Calculated properties

Crystal, Case, Theory, Result
the reactant complex of the gas-phase ligand exchange Rh(Me-amd)(CO)2 + AlCl3 → RhCl(CO)2 + Al(Me-amd)Cl2, "singlet; Me-amd: N,N'-dimethylacetamidinate", ωB97X-D3(BJ), scissile Rh–N bond distance 2.07 Å; rhodium-nitrogen bond order from Mayer analysis for the bond that the reaction breaks 0.67; scissile Al–Cl bond distance 2.12 Å; aluminum-chlorine bond order from Mayer analysis for the bond that the reaction breaks 1.08; r_Rh–Cl (bond formed during the reaction) 3.35 Å; Mayer bond order (MBO) of the Rh–Cl bond created during the reaction 0.08
the gas-phase ligand exchange Rh(Me-amd)(CO)2 + SiH2Cl2 → RhCl(CO)2 + SiH2ClN(C(CH3)(NCH3))(CH3), "Me-amd: N,N'-dimethylacetamidinate", ωB97X-D3(BJ), d(Rh-N) for the reacting bond of reactant 1 2.07 Å; Mayer bond index for the Rh-N bond that reacts in the first reactant 0.93; Hirshfeld stockholder charge of the first reactant's rhodium atom 0.22 e; r(Si-Cl) for the reacting bond of reactant 2 2.04 Å; Si–Cl Mayer bond order in the second reactant (reacting bond) 1.18; silicon partial charge in reactant 2 (Hirshfeld scheme) 0.35 e